Computed values

| Compound | Space group | System | Functional | Result |
|---|---|---|---|---|
| Ti2Bi5Se12 | C2/m, no. 12 | - | rVV10 | calculated band gap 0.00 eV |
| CdMg6S7 | R3m, no. 160 | - | r2SCAN+rVV10 | electron effective mass 0.31 m_e |
| Mg2Zn3Se5 | I-4m2 | - | DFT (PBEsol) | formation energy -0.87 eV/atom |
| Zr2AgIn | Cmmm | - | revTPSS | formation energy -0.23 eV/atom |
| In2Al3P4Sb | R3m, no. 160 | +2% (11-20) biaxial strain | HSE06 hybrid DFT | calculated band gap 0.92 eV |
| PbSi7C2Ge6 | Imm2, no. 44 | +0.8% axial strain in the [001] direction | HSE06 hybrid DFT | density of states within about 0.4 eV of the Fermi level 0.151 states/eV per atom |
| Ta3NbNi2 | Amm2, no. 38 | - | HSE06 hybrid DFT | density of states within about 0.4 eV of the Fermi level 0.671 states/eV per atom; highest zone-centre vibration of the computed cell 241.1 cm⁻¹; energy of mixing from Ta2Ni and Nb2Ni in the Fmmm structure -0.449 meV/atom |
| Mg2BeHgZn2Te4S2 | P1, no. 1 | - | r2SCAN meta-GGA | electron effective mass 0.18 m_e |
| Ba4Nb2O9 | P6_3/m, no. 176 | - | HSE06 hybrid DFT | calculated smallest direct gap 5.173 eV |
| HfPb2GeO8 | Cmm2, no. 35 | lattice fixed to that of HfSn2GeO8 | TPSSh | calculated smallest direct gap 1.977 eV |
| Y2LuInO | P4/mmm | at 15 GPa | r2SCAN meta-GGA | volume 18.6 Å³/atom |
| Rb3ClBr2 | Immm | - | HSE12 | volume 40.3 Å³/atom |